Computed values

At the DFT (PBEsol) level, a neutral F vacancy defect (Vac_F) in CaCrF4 (I4/mcm) (24-site supercell) shows a net spin moment of the cell of 17 μB and a largest spin moment on one atom of 3.727 μB.

According to DFT-LDA, a neutral P vacancy defect (Vac_P) (site 7 of 8) in ordered In0.5Ga0.25Al0.25P (Cm) (32-site supercell) (remark: doubtful) has a net spin moment of the cell of 0.179 μB and a largest spin moment on one atom of 0.036 μB.

According to AM05, a neutral H interstitial (H_i) in Na3HfF8 (Cmcm) (24-site supercell) has a net spin moment of the cell of 1 μB and a largest spin moment on one atom of 0.447 μB.

According to r²SCAN+D3(BJ), a Sb atom occupying a Cd lattice site (Sb_Cd) in ordered Cd0.25Zn0.75S (P3m1) (1 of 4 replaced) has a net spin moment of the cell of 1 μB and a largest spin moment on one atom of 0.205 μB.

At the LDA+U level, Bi substituting for Mo in MoSe2 (P63/mmc) (under -3% of biaxial strain in the (0001) plane, 1 in 8) (remark: doubtful: the moment doesn't fit the electron count, so bands are partly filled on this k-mesh) shows a net spin moment of the cell of 0.565 μB and a largest spin moment on one atom of 0.063 μB.

At the DFT (PBE) level, a neutral N vacancy defect (Vac_N) (site 3 of 8) in ordered In0.375Al0.625N (Pm) (32-site supercell) (remark: doubtful) shows a net spin moment of the cell of 0.138 μB and a largest spin moment on one atom of 0.053 μB.

According to DFT (PBEsol), In substituting for Sn (site 1 of 2) in K2SnGeSb2 (P3m1) (1 in 8) (remark: doubtful) has a net spin moment of the cell of 0.269 μB and a largest spin moment on one atom of 0.009 μB.

According to DFT (PBEsol), a neutral Zr vacancy defect (Vac_Zr) in ordered ZrGe0.5Si0.5O4 (P-4m2) (24-site supercell) has a net spin moment of the cell of 4 μB.